First-principles data

When an O vacancy near the interface of amorphous Al2O3 on monolayer MoS2 (3-coordinated site (all Al) in amorphous Al2O3, 4.4 Å away from interface 1) is calculated with r2SCAN+rVV10 (remark: one site in one model; shallow levels aren't counted; includes a wider rearrangement of the stack; a lower structure may be missing), the equilibrium defect charge for any Fermi-level position within the band gap of monolayer MoS2 is 2 e.
We ran HSE06-D3//r2SCAN+rVV10 on NF3 over fluorinated c-Y2O3(111) (bixbyite, 3.1 F_br per nm²) (adsorbed as the whole molecule, 0.52 per square nanometre) (remark: not checked against measurements; at best metastable, as a reacted form is lower in r2SCAN+rVV10) and found that its E_slab+ads − E_slab − E_ads,free is -0.34 eV.